At the HSE06 level, intermetallic Au5Ag4 (space group I4/mmm, #139) shows an average DOS within approximately ±0.2 eV of the Fermi level of 0.227 states/eV per atom.
At the HSE06 level, intermetallic Nb2Al3 (space group C2/m, #12) shows an average DOS within approximately ±0.2 eV of the Fermi level of 0.318 states/eV per atom.
At the PET-OMAD-S (machine-learned potential) level, intermetallic Sc8AgGa2 (space group C2/m, #12) shows an enthalpy of formation of -0.27 eV/atom.
At the HSE06 level, Ga2Al2AsSb3 (space group P3m1) shows an average DOS within approximately ±0.4 eV of the Fermi level of 0.028 states/eV per atom.
According to LDA, the (100) surface plane of MgMnCu2S4 (magnesium manganese copper sulfide) (space group I-42m, #121) (10.6 Å film) has an average DOS within approximately ±0.2 eV of the Fermi level of 0.295 states/eV per atom, a spin polarization P close to the Fermi level of 99.72 % and a maximum local spin moment of 3.967 Bohr magnetons.
According to SCAN+rVV10, Al2SSi (space group I-42d, #122) (remark: doubtful: it includes the strain energy of another functional's geometry) has an enthalpy of formation of -0.47 eV/atom.
According to SG4, cadmium metastannate(010) surface (space group P2_1/m, #11) (9.8 Å film) has an electron affinity χ of 4.83 eV.
According to HSE03, AgBGaNaO4 (space group I-4, #82) has an enthalpy of mixing ΔH_mix from the I-4 end members Ag2GaBO4 and Na2GaBO4 of -3.999 meV per atom.